First-principles data

Sn at the coincidence interface of Cu(111) with Ta-terminated rock-salt TaN(111), most stable site, one solute atom per 0.72 nm², matched at 13:9 surface cells, rotated by 13.9°, TaN strained by -2.3% and -2.3% / DFT-r2SCAN (remark: an idealized interface, with no sites tried inside the TaN; the partner has distorted) / shortest Sn–Cu interatomic distance involving the solute 2.62 angstrom / Bader charge of the Sn solute 0.31 e / site volume of the Sn solute from Voronoi tessellation 12.9 Å^3
Sn substituting for Cu at the (101)[010] symmetric tilt grain boundary in θ-CuAl2, most stable site, one solute atom per 0.92 nm² / DFT-r2SCAN (remark: a lower structure of the clean boundary exists) / shortest Sn–Cu interatomic distance involving the solute 2.58 angstrom / shortest Sn–Al interatomic distance involving the solute 2.68 angstrom / site volume of the Sn solute from Voronoi tessellation 17.1 Å^3